- Co-Cu compound CoCu₇ in P2/m: EAM (force field) softest optical mode frequency at q = 0 (negative if unstable) 77.11 cm⁻¹
- CH₃SiNO in Pnma, at a pressure of 6 GPa: rVV10 softest optical mode frequency at q = 0 (negative if unstable) 83.21 cm⁻¹
- Mg2Zn2STe3 in R3m: PET-OMAD-S (machine-learned potential) softest optical mode frequency at q = 0 (negative if unstable) 28.55 cm⁻¹
- Ru3Ni2Cu in P4mm: PET-OMat-S (machine-learned potential) softest optical mode frequency at q = 0 (negative if unstable) 89.56 cm⁻¹